With ωB97M-V//PBE0-D3(BJ), we obtain for the gas-phase reaction HfEt4 → HfHEt3 + C2H4 (remark: not checked against measurements; the saddle lies below the separated products) a HTS − H_reactants at 298 K, single step of 105.3 kJ mol⁻¹, a single-step Gibbs free energy barrier at 298 K and 1 bar of 118 kJ mol⁻¹, a single-step Gibbs free energy barrier at 500 K and 1 bar of 123 kJ mol⁻¹ and a single-step Gibbs free energy barrier at 700 K and 1 bar of 127 kJ mol⁻¹. With r²SCAN-D4//PBE0-D3(BJ), we obtain for the gas-phase reaction SiH2(NEt2)2 + H2O → SiH2(NEt2)(OH) + HNEt2 (remark: not checked against measurements; the barrier from the reactants' complex may be much higher) a ΔH‡ (298 K), one step, relative to separated reactants of 47.8 kJ mol⁻¹.